S5 Se1 Te2 Zn8 in #156, neutral missing sulfur atom (v_S) (site 5 of 5), pure-element reservoirs, 64-atom supercell by GGA-PBEsol -> E_form 3.61 eV
Ga1 Ge1 Ru4 Zn2 in #123, neutral missing germanium atom (v_Ge), pure-element reservoirs, 32-atom supercell by GGA-PBEsol -> E_form 4.28 eV
dicalcium plumbide (Ca₂Pb) in #62, neutral missing calcium atom (v_Ca) (4-fold site), Pb-rich limit, 24-atom supercell by LDA (remark: doubtful: it includes the strain energy of another functional's geometry) -> E_form 0.99 eV
Ba2CuO2F2 in I4/mmm, neutral Ba-on-Cu antisite, 35-atom cell, from the pure elements by GGA-PBEsol -> E_form -0.32 eV
Ag1 Zr5 in #123, neutral hydrogen in an interstitial position (Hᵢ), Ag-rich limit, 24-atom supercell by HSE06 (remark: doubtful: it includes the strain energy of another functional's geometry) -> E_form -0.86 eV
zinc monoxide (ZnO) in #160, neutral missing zinc atom (v_Zn) (site 1 of 4), O-rich limit, 32-atom supercell by r2SCAN+D3(BJ)-ATM (remark: doubtful: it includes the strain energy of another functional's geometry) -> E_form 2.80 eV
Pt5Zn6 in Immm, neutral O interstitial, 33-atom cell, Zn-rich by GAM (remark: doubtful: it includes the strain energy of another functional's geometry) -> E_form 0.10 eV
Mg1 S3 Te3 Zn5 in #156, neutral missing tellurium atom (v_Te) (site 3 of 3), pure-element reservoirs, 36-atom supercell by vdW-DF-cx (remark: doubtful: it includes the strain energy of another functional's geometry) -> E_form 1.89 eV
Mg1 O16 W4 Zn3 in #3, neutral missing oxygen atom (v_O) (site 1 of 8), pure-element reservoirs, 24-atom supercell by r²SCAN -> E_form 6.11 eV
Ba2 Ga7 Sn1 in #115, neutral gallium interstitial (Gaᵢ), pure-element reservoirs, 30-atom supercell by vdW-DF-cx (remark: doubtful: it includes the strain energy of another functional's geometry) -> E_form 2.22 eV
Ga6 Rh4 Sr1 in #187, neutral hydrogen in an interstitial position (Hᵢ), pure-element reservoirs, 33-atom supercell by HSE06 (remark: doubtful: it includes the strain energy of another functional's geometry) -> E_form -0.07 eV
Co2 Hf3 Si4 in #12, neutral missing cobalt atom (v_Co), pure-element reservoirs, 27-atom supercell by GGA-PBEsol -> E_form 1.54 eV
HfPd9Bi2 in P4/mmm, neutral Hf interstitial, 24-atom cell, from the pure elements by PET-MAD-S 1.6 (machine-learned potential) -> E_form 5.27 eV
Co3 Pd1 in #123, neutral missing palladium atom (v_Pd), Co-rich limit, 32-atom supercell by BEEF-vdW (remark: doubtful: it includes the strain energy of another functional's geometry) -> E_form 1.43 eV
Sb2 Se1 Te2 in #2, neutral missing antimony atom (v_Sb) (next to 2 Se and 4 Te), pure-element reservoirs, 30-atom supercell by BLYP+D3(BJ) (remark: doubtful: it includes the strain energy of another functional's geometry) -> E_form 1.87 eV
Cu5ZnO8 in F-43m, neutral Zn-on-Cu antisite (4-fold site), 28-atom cell, from the pure elements by N12 (remark: doubtful: it includes the strain energy of another functional's geometry) -> E_form -1.90 eV
MgCu2SnTe4 in P-42m, neutral Sn vacancy, 32-atom cell, from the pure elements by GGA-PBEsol -> E_form 2.19 eV
ordered Mg₀.₇₅Hg₀.₂₅S in #65, neutral missing sulfur atom (v_S) (next to 1 Hg and 5 Mg), pure-element reservoirs, 32-atom supercell by PET-OMat-S+D3(BJ) (machine-learned potential) -> E_form 1.80 eV
Ce1 Pd1 Sb2 in #129, neutral missing antimony atom (v_Sb) (4-fold site), pure-element reservoirs, 32-atom supercell by OFR2 (remark: doubtful: it includes the strain energy of another functional's geometry) -> E_form 2.37 eV
Br2 Cl1 Cs3 in #164, neutral antisite bromine on the chlorine sublattice (Br_Cl), pure-element reservoirs, 24-atom supercell by HSE06 (remark: doubtful: it includes the strain energy of another functional's geometry) -> E_form 0.28 eV
Bi3 Sb1 Y4 in #13, neutral missing bismuth atom (v_Bi) (site 1 of 3), pure-element reservoirs, 32-atom supercell by r²SCAN -> E_form 3.17 eV
Al2 Ga6 N7 P1 in #156, neutral missing gallium atom (v_Ga) (site 4 of 6), pure-element reservoirs, 48-atom supercell by r2SCAN+D3(BJ) (remark: doubtful: it includes the strain energy of another functional's geometry) -> E_form 4.98 eV
Sn2Si5 in C2/m, neutral Si vacancy (site 2 of 5), 42-atom cell, Sn-rich by HSE06 (remark: doubtful: it includes the strain energy of another functional's geometry) -> E_form 2.48 eV
Pd1 Si3 Ti3 V1 in #6, neutral antisite vanadium on the palladium sublattice, pure-element reservoirs, 32-atom supercell by GGA-PBEsol -> E_form 0.45 eV